Computed values

polar orthorhombic (Pca21) ZrO₂ with Cr on 18.8% of the cation sites and compensating vacancies on 4.69% of the O sites, cell and ions relaxed to zero stress, single Zr₂₆Cr₆O₆₁ SQS cell
functional: HSE06 hybrid DFT
remark: the polar phase is strongly distorted; linear only in small fields
⟨ε^S⟩, static relative permittivity: 25.8
εaa(0) at fixed strain, a being the long axis: 21.5
static dielectric constant along b at fixed strain: 25.3
static dielectric constant along the polar c axis at fixed strain: 30.7

3-layer stack of MoSi2N4 in AbBcBbA BaAcAaB AbBcBbA stacking, atomic planes listed from the bottom, A/B/C for anions and a/b/c for cations
functional: HSE06 on r²SCAN+rVV10 geometries
remark: not checked against measurements
proportion of the conduction-band-edge state localised in layer 2 from the bottom: 33 %
proportion of the conduction-band-edge state localised in layer 3 from the bottom: 33 %

reaction IrH(PF3)4(g) + 2 SiH2I2(g) → IrSi(s) + SiI4(g) + 4 PF3(g) + 5/2 H2(g)
functional: r²SCAN+rVV10//rev-vdW-DF2
remark: this method missed its lab check, putting depositions too far uphill
reaction energy from total electronic energies: 1.48 eV
free energy of reaction, ΔGr, at 200 °C and a partial pressure of 1 bar for each gas: -1.78 eV
free energy of reaction, ΔGr, at 300 °C and a partial pressure of 1 bar for each gas: -2.39 eV
free energy of reaction, ΔGr, at 400 °C and a partial pressure of 1 bar for each gas: -2.98 eV

Ta(CH₃)₂* + CH₃* formation from Ta(CH₃)₃* on the (101̄1) plane of ε-TaN with a terminating N layer
functional: r²SCAN+rVV10//rev-vdW-DF2
remark: the same calculation in rev-vdW-DF2 missed its lab check
intrinsic activation energy of the surface step, from the adsorbed reactant: 0.16 eV

(2×1)-reconstructed Si(100) surface with each dimer capped by one OH and one H and all OH on the same side of the row, band of the O-H stretch of OH bonded to Si (4 modes per cell), 1.2 nm² supercell
functional: rev-vdW-DF2
remark: not checked against measurements
infrared intensity I⊥ (per cell, field perpendicular to the surface plane): 69 km/mol

GeSi₃ in P4̄m2, tetragonal, Ag-for-Ge substitution (AgGe), alloy with ordered site occupancies
functional: HSE06 hybrid DFT
remark: less sure for a partly filled d or f shell; this method missed its lab check
E(1+/0) - E_VBM: 0.27 eV
E_CBM - E(1+/0): 0.65 eV
E(0/1-) - E_VBM: 0.56 eV
E_CBM - E(0/1-): 0.36 eV

In-Zn-O in the amorphous phase (In:Zn at. ratio 1:3), O atom (bonded to 2 In and 2 Zn; 2.62 Å from the defect) at an O vacancy holding two H (charge 0; as two H on metals; the missing O was bonded to 2 In and 2 Zn; nearest metals Zn at 1.9 Å, Zn at 2.3 Å, In at 2.4 Å, In at 2.6 Å and Zn at 2.7 Å)
functional: r2SCAN meta-GGA
remark: not checked against measurements; a learned potential made the glass; includes a lasting rearrangement of the glass; with the core hole its sign may differ
ΔEB(O 1s, initial state) with respect to the pristine-film O average: -0.43 eV
initial-state ΔBE(O 1s) vs. the same atom without the defect: 0.18 eV

alpha-Al₂O₃ in R3̄c, rhombohedral, Fe-for-Al substitution (FeAl), atoms exchanged with reservoirs of the pure elements
functional: r²SCAN with HSE06 band edges
remark: not checked against measurements
formation energy with the Fermi level at midgap: 4.61 eV
ground-state defect charge for EF − EV = Eg/2: 0.00 e